Calculated properties

1. hexagonal YIr₂In (P6₃/mmc), uniaxial strain ε = +3% along [11̄00]: DFT (r2SCAN) (remark: doubtful: the average over energy may be far from the value at the Fermi level itself, and can even change the other way) density of states N(E) averaged over approximately EF ± 0.2 eV 0.973 states/eV per atom
2. tetragonal Y₆Al₂CN (P4/mmm): DFT (r2SCAN) density of states N(E) averaged over approximately EF ± 0.2 eV 0.296 states/eV per atom
3. monoclinic Ti₂CoNiSi₄ (Pm): hybrid DFT (HSE06) density of states N(E) averaged over approximately EF ± 0.2 eV 0.281 states/eV per atom
4. rhombohedral Pd₃Pt₂Fe₃ (R3̄m): DFT (PBEsol) (remark: not the ground state) density of states N(E) averaged over approximately EF ± 0.2 eV 0.807 states/eV per atom, spin polarisation near the Fermi level -43.61 %, largest on-site spin moment 3.053 μB
5. rhombohedral V₃Mo₂ (R3̄m): DFT (PBEsol) density of states N(E) averaged over approximately EF ± 0.2 eV 0.863 states/eV per atom, isotropic shear modulus μ (Hill approximation) 75.89 GPa, polycrystalline Young's modulus (Hill) 205.2 GPa, single-crystal elastic constant C11 330.4 GPa, single-crystal elastic constant C12 176.4 GPa, single-crystal elastic constant C13 193.8 GPa
6. tetragonal RuFe₂AlC (P4/mmm): DFT (r2SCAN) density of states N(E) averaged over approximately EF ± 0.2 eV 0.641 states/eV per atom, spin polarisation near the Fermi level -23.80 %, largest on-site spin moment 2.174 μB
7. hexagonal CaLa₂Zn₆ (P6/mmm), uniaxial strain ε = +0.75% along [0001]: DFT (PBEsol) density of states N(E) averaged over approximately EF ± 0.2 eV 0.799 states/eV per atom
8. trigonal CoMn (P3m1), (101̄0) biaxial strain, ε∥ = +2.4%, ε⊥ = 0: r2SCAN-L (remark: doubtful) density of states N(E) averaged over approximately EF ± 0.2 eV 1.159 states/eV per atom, avg. Fermi velocity vF 2.545 10⁵ m/s, spin polarisation near the Fermi level -19.18 %, largest on-site spin moment 1.630 μB
9. Pb2SiC (R3m), at 1 GPa: DFT (r2SCAN) density of states N(E) averaged over approximately EF ± 0.2 eV 0.284 states/eV per atom
10. tetragonal ScPt₂Ga (P4/mmm): DFT (r2SCAN) density of states N(E) averaged over approximately EF ± 0.2 eV 0.325 states/eV per atom, isotropic shear modulus μ (Hill approximation) 50.92 GPa, polycrystalline Young's modulus (Hill) 138.6 GPa, single-crystal elastic constant C11 209.3 GPa, single-crystal elastic constant C12 158.4 GPa, single-crystal elastic constant C13 107.7 GPa
11. PtAuPb2 (P-3m1): DFT (LDA) density of states N(E) averaged over approximately EF ± 0.2 eV 0.457 states/eV per atom, avg. Fermi velocity vF 8.353 10⁵ m/s
12. rhombohedral Li₄Zn₃ (R3̄m), initial symmetry C2/m: DFT (PBEsol) density of states N(E) averaged over approximately EF ± 0.2 eV 0.339 states/eV per atom, relative energy vs. the I4/mmm polymorph -57.11 meV/atom
13. rhombohedral Ba₄Pd₂Au (R3̄m), constrained to the Ca₄Pd₂Au lattice: r2SCAN-L density of states N(E) averaged over approximately EF ± 0.2 eV 0.352 states/eV per atom
14. cubic Co₄CuIn (F4̄3m): DFT (r2SCAN) density of states N(E) averaged over approximately EF ± 0.2 eV 0.936 states/eV per atom, spin polarisation near the Fermi level -57.93 %, largest on-site spin moment 1.916 μB
15. monteponite (cadmium oxide), (001) plane strained biaxially by -0.8%: optB86b-vdW density of states N(E) averaged over approximately EF ± 0.2 eV 0.209 states/eV per atom, avg. Fermi velocity vF 2.187 10⁵ m/s, elastic strain energy 1.312 meV/atom, direction-averaged in-plane stress σip (positive for tension) -1.735 GPa
16. tetragonal ZrIr₂Si₂ (I4/mmm): hybrid DFT (HSE06) density of states N(E) averaged over approximately EF ± 0.2 eV 0.257 states/eV per atom
17. hcp hafnium (P6₃/mmc): WC+SOC density of states N(E) averaged over approximately EF ± 0.2 eV 0.866 states/eV per atom
18. rock-salt indium antimonide (Fm3̄m), 1 GPa: DFT (PBEsol) density of states N(E) averaged over approximately EF ± 0.2 eV 0.607 states/eV per atom, avg. Fermi velocity vF 10.23 10⁵ m/s
19. trigonal Hf₆CO₂ (P3̄1m): mBEEF density of states N(E) averaged over approximately EF ± 0.2 eV 0.696 states/eV per atom
20. orthorhombic Sc₃Mn₂IrSnGe₂ (Amm2), uniaxial strain ε = +1.5% along [010]: DFT (PBEsol) density of states N(E) averaged over approximately EF ± 0.2 eV 0.726 states/eV per atom, spin polarisation near the Fermi level -29.01 %, largest on-site spin moment 2.671 μB, elastic strain energy 1.348 meV/atom, longitudinal stress in uniaxial tension (+) or compression (−) 1.595 GPa
21. Rh3Pb2S2 (R-3m): DFT (PBEsol) density of states N(E) averaged over approximately EF ± 0.2 eV 0.533 states/eV per atom
22. tetragonal MoNb₉ (P4/mmm): DFT (LDA) density of states N(E) averaged over approximately EF ± 0.2 eV 1.377 states/eV per atom
23. tetragonal Pt₂AgCu₂ (I4mm), constrained to the Co₂AgCu₂ lattice: DFT (PBEsol) density of states N(E) averaged over approximately EF ± 0.2 eV 0.646 states/eV per atom
24. Mn2Au4Ni3 (C2/m): DFT (PBEsol) density of states N(E) averaged over approximately EF ± 0.2 eV 0.656 states/eV per atom, spin polarisation near the Fermi level -43.35 %, largest on-site spin moment 3.683 μB